HSE06 hybrid DFT gives substitutional N on the O site in amorphous In-Zn-O (In:Zn = 2:1) (at an O site originally bonded to Zn at 1.98 Å, In at 2.12 Å, In at 2.12 Å, In at 2.59 Å) (remark: a learned potential made the glass; not checked against measurements, and a related check on crystals missed; a single hole may be bound too weakly; one site in one model) a transition level below conduction band (+1/0) of 0.46 eV, a transition level below conduction band (0/-1) of 0.55 eV, a transition level above valence band (+1/0) of 1.44 eV and a transition level above valence band (0/-1) of 1.34 eV.